Computed values

With harmonic transition-state theory on RPBE//rev-vdW-DF2, we obtain for MoBr₄* → MoBr₃* + Br* on Mo(110) already carrying 8.0 × 10¹⁴ N adatoms/cm² (1.12 nm² cell) (remark: the saddle has no imaginary mode on a rigid slab; the layer rearranges into a higher form than its reference, and a lower one may exist) a log10 of the reaction probability per collision from the gas (300 °C, if the layer doesn't block it) of -2.6.
Calculations on the loss of one H atom from adsorbed HCOOH to the Ru(0001) surface, leaving COOH* and H*, at a CO precoverage of 9.8 per nm² (1.02 nm² cell) with harmonic transition-state theory on optB88-vdW//rev-vdW-DF2 (remark: the same calculation in rev-vdW-DF2 missed its lab check on clean surfaces' barriers; any barrier to entering the layer is left out) yield a log10 of the reaction probability per collision from the gas (300 °C, if the layer doesn't block it) of -3.5.